With r2SCAN+U, we obtain for Cs₅F₁₁Ni₂Rb₂ (space group No. 107) a formation energy from the elements of -2.76 eV atom⁻¹.